{"formula": "NbTi3O8", "sg": "C222", "xc": "DFT-r2SCAN", "remark": "doubtful: it includes the strain energy of another functional's geometry", "formation energy from the elements [eV per atom]": -3.23}
{"formula": "TaNb2W3", "sg": "C2/m", "xc": "DFT-PBEsol", "formation energy from the elements [eV per atom]": -0.07}
{"formula": "Cs₂LiTe₃", "sg": "Cmcm, No. 63", "xc": "DFT-PBE", "remark": "doubtful: it includes the strain energy of another functional's geometry", "formation energy from the elements [eV per atom]": -0.78}
{"formula": "Hg2Zn5S6Te", "sg": "R3m", "xc": "DFT (LDA)", "formation energy from the elements [eV per atom]": -0.59}
{"formula": "LuGe₂TaO₆", "sg": "P4/mmm, No. 123", "xc": "DFT-PBEsol", "formation energy from the elements [eV per atom]": -1.94}
{"formula": "La₃Y₃TaNbSe₁₄", "sg": "P1, No. 1", "xc": "DFT-PBE", "remark": "doubtful: it includes the strain energy of another functional's geometry", "formation energy from the elements [eV per atom]": -1.47}
{"formula": "SnGeSi₁₄", "sg": "P4̄2m, No. 111", "xc": "DFT-r2SCAN", "remark": "doubtful: it includes the strain energy of another functional's geometry", "formation energy from the elements [eV per atom]": 0.04}
{"formula": "Na₂Ta₂O₃S₃", "sg": "R3, No. 146", "xc": "DFT (LDA)", "remark": "doubtful: it includes the strain energy of another functional's geometry", "formation energy from the elements [eV per atom]": -1.83}
{"formula": "MoReTe₄", "case": "sheet", "xc": "DFT-PBE", "formation energy from the elements [eV per atom]": -0.06}
{"formula": "Ag₂GaAlO₄", "sg": "P3̄m1, No. 164", "xc": "DFT-r2SCAN", "remark": "doubtful: it includes the strain energy of another functional's geometry", "formation energy from the elements [eV per atom]": -1.78}
{"formula": "InAuSb₂", "sg": "R3m, No. 160", "xc": "DFT-PBE", "formation energy from the elements [eV per atom]": 0.05}
{"formula": "potassium tetrathioantimonate", "sg": "I4̄3m, No. 217", "xc": "DFT-r2SCAN", "formation energy from the elements [eV per atom]": -1.07}
{"formula": "Y₂PbZrO₆", "sg": "R32, No. 155", "xc": "DFT-r2SCAN", "remark": "doubtful: it includes the strain energy of another functional's geometry", "formation energy from the elements [eV per atom]": -3.07}
{"formula": "ZrHfO₄", "sg": "Pmc2₁, No. 26", "xc": "RPBE", "formation energy from the elements [eV per atom]": -3.28}
{"formula": "MnCrNiO4", "sg": "Cmcm", "xc": "PBE+U", "formation energy from the elements [eV per atom]": -1.68}
{"formula": "LiRuIn2", "sg": "Fm-3m", "xc": "PET-OMat-S (machine-learned potential)", "formation energy from the elements [eV per atom]": -0.13}
{"formula": "Ag₄Ga₇Al", "sg": "Amm2, No. 38", "xc": "DFT-PBEsol", "formation energy from the elements [eV per atom]": -0.01}
{"formula": "Sr₇CaTi₈O₂₄", "sg": "Pm3̄m, No. 221", "xc": "DFT-PBE", "formation energy from the elements [eV per atom]": -3.15}
{"formula": "A15 Nb3Si", "sg": "Pm-3n", "xc": "PET-OMat-S (machine-learned potential)", "formation energy from the elements [eV per atom]": -0.35}
{"formula": "Cu₂AuSn", "sg": "F4̄3m, No. 216", "xc": "DFT-PBEsol", "formation energy from the elements [eV per atom]": 0.03}
{"formula": "TaNbO₄", "sg": "Cmmm, No. 65", "xc": "TPSS", "remark": "doubtful: it includes the strain energy of another functional's geometry", "formation energy from the elements [eV per atom]": -2.57}
{"formula": "PbCdSe₂", "sg": "R3̄m, No. 166", "xc": "DFT-r2SCAN", "formation energy from the elements [eV per atom]": -0.66}
{"formula": "Co₂CuNi", "sg": "Cmmm, No. 65", "xc": "revTPSS", "remark": "doubtful: it includes the strain energy of another functional's geometry", "formation energy from the elements [eV per atom]": 0.10}
{"formula": "chromium trichloride", "case": "sheet", "xc": "DFT-PBEsol", "formation energy from the elements [eV per atom]": -1.18}